According to ωB97X-D3(BJ), the initial complex of Mo(CH3)3F3 with Al(CH3)3 on the gas-phase ligand-exchange pathway to Mo(CH3)4F2 + Al(CH3)2F (S = 0) has an Al-F bond distance (bond that forms during the reaction) of 1.94 Å and an Al-F Mayer bond order (bond formed by the reaction) of 0.33.